| compound | symmetry | system | method | remark | equilibrium activation energy for diffusion by the Ta vacancy mechanism, relative to its most stable site (Ta-rich limit) [eV] | equilibrium activation energy Q for diffusion via Ta vacancies in the N-rich limit, measured from its lowest-energy site [eV] |
|---|---|---|---|---|---|---|
| tantalum nitride | P-62m, no. 189 | Ru impurity, Δμi ≤ 0 and vacancy E_f ≥ 0 as the only bounds on the rich limits, no limits from other compounds | RPBE on r2SCAN geometries | the same calculation in r2SCAN missed its lab check; may not be converged with the cell's size; this route is in doubt | 5.34 | 3.37 |